According to r2SCAN+U+rVV10 shifted to the HSE06 gap, KCdCo2Cl8 in #2 has a refractive index n at 49° from [010] (λ = 589 nm) of 1.50, a refractive index n for 589 nm light polarised at 44° to the c axis of 1.65 and a refractive index n at 10° from [100] (λ = 589 nm) of 1.76. According to r2SCAN+rVV10 shifted to the HSE06 gap, Ba4HfAs4 in #137 has a real part of the refractive index at 589 nm with the electric field perpendicular to c of 3.47 and a refractive index along the c axis at 589 nm of 3.58. According to r2SCAN shifted to the HSE06 gap, LaZrO2N in #62 has a n_a(589 nm) of 2.40, a n_b(589 nm) of 2.64 and a refractive index along the c axis at 589 nm of 2.47. At the r2SCAN+rVV10 shifted to the HSE06 gap level, LaYH2Cl4 in #187 shows a real part of the refractive index at 589 nm with the electric field perpendicular to c of 2.01 and a refractive index along the c axis at 589 nm of 1.88. At the r2SCAN+rVV10 shifted to the HSE06 gap level, Nd2USe5 in #62 shows a n_a(589 nm) of 3.08, a n_b(589 nm) of 3.56 and a refractive index along the c axis at 589 nm of 3.17. At the r2SCAN shifted to the HSE06 gap level, VCrAl in I4mm shows a real part of the refractive index at 589 nm with the electric field perpendicular to c of 4.96 and a refractive index along the c axis at 589 nm of 5.64. According to r2SCAN shifted to the HSE06 gap, KCdClF2 in P4/mmm has a real part of the refractive index at 589 nm with the electric field perpendicular to c of 1.57 and a refractive index along the c axis at 589 nm of 1.64. According to r2SCAN+rVV10 shifted to the HSE06 gap, K2OsO2Br4 in #139 has a real part of the refractive index at 589 nm with the electric field perpendicular to c of 2.06 and a refractive index along the c axis at 589 nm of 2.19.